1. bare a-InGaZnO<sub>4</sub>, Ga atom (bonded to 3 C, and to O of the surface) of intact adsorbed GaMe3, θ = 0.86 nm⁻²: HSE06 ΔSCF on r²SCAN+rVV10 geometries (remark: its lab check passed, but had no case like this; one small patch, and a learned potential made the glass; at best metastable, as a reacted form is lower) XPS chemical shift of Ga 2p3/2 from the substrate component -0.94 eV
2. hydroxylated β-Ga<sub>2</sub>O<sub>3</sub>(010) at a terminal OH coverage of 5.8 nm⁻² and a bridging OH coverage of 5.8 nm⁻², Ga atom (in GaHO; bonded to O, and to 4 O of the surface) of the adsorbed product of the step (O)2GaEt* + H2O → (O)2Ga(OH)* + C2H6 (earlier: GaEt3 binds at O-H and loses Et as C2H6, then the grafted group loses Et as C2H6 to another O-H), θ = 0.73 nm⁻²: HSE06 ΔSCF on r²SCAN+rVV10 geometries (remark: not checked against measurements; the product may have lower forms) core-level Ga 2p3/2 binding-energy shift (relative to Ga bonded to 3 C in gaseous GaEt3) -0.16 eV
3. GaN(10-10) with one NH<sub>2</sub> adsorbed at each top-layer Ga site and one H at each top-layer N site, surface Ga atom (bonded to 3 N, and to N of the adsorbate; 1.8 Å below the adsorbate-free surface's top heavy atom) beside the adsorbed product of the step NH2* + aniline → NHPh* + NH3, θ = 1.01 nm⁻²: HSE06 ΔSCF on r²SCAN+rVV10 geometries (remark: its lab check passed, but had no case like this; the product may have lower forms) XPS chemical shift of Ga 2p3/2 from the substrate component 0.11 eV
4. bare, unpassivated (110) GaAs, surface Ga atom (bonded to 3 As, and to N of the adsorbate; 0.1 Å below the adsorbate-free surface's top heavy atom) beside the adsorbed product of the step SiMe3(NMe2) → SiMe3* + NMe2*, θ = 0.74 nm⁻²: r²SCAN ΔSCF on r²SCAN+rVV10 geometries (remark: its lab check passed, but had no case like this; the product may have lower forms) XPS chemical shift of Ga 2p3/2 from the substrate component -0.33 eV, Ga 2p3/2 XPS shift due to initial-state effects, measured from the substrate's own peak -0.68 eV, final-state component of the Ga 2p3/2 CLS (referenced to the substrate line) 0.35 eV
5. (0001) face of ruthenium with 25% of its hcp hollows filled by oxygen in a 2×2 superstructure, Ga atom (in CH3Ga; bonded to C, and to 3 Ru of the surface) of reacted GaMe3 (split into CH3Ga (on Ru) and 2 × CH3 (on Ru)), θ = 0.99 nm⁻²: RPBE ΔSCF on r²SCAN+rVV10 geometries (remark: not checked against measurements; other products may be lower) core-level Ga 2p3/2 binding-energy shift (relative to Ga bonded to 3 C in gaseous GaMe3, after adding the adsorbate-free surface's work function) -1.75 eV